r²SCAN+SOC run on TiNbSnC in P63mc finished: calculated energy gap = 0.00 eV
HSE06 run on InGaAsSb in Cc finished: calculated energy gap = 0.51 eV
TM run on Al4As2Bi3Ga in I-4m2, on the lattice of GaAl4As2Sb3 finished: calculated energy gap = 0.39 eV
PBEsol run on InN4Sc2Y in Pmmm, +0.75% biaxial strain in the (010) plane finished: calculated energy gap = 0.60 eV
HSE06 run on Cu3Mg2Nb in P4/mmm finished: calculated energy gap = 0.00 eV
HISS run on LaMg4Si3 in P4/mmm finished: calculated energy gap = 0.00 eV
DD-RSH-CAM run on AlAuCd2S4 in I-42m finished: calculated energy gap = 2.27 eV
HISS run on Ag2AuPd5 in P2/m finished: calculated energy gap = 0.00 eV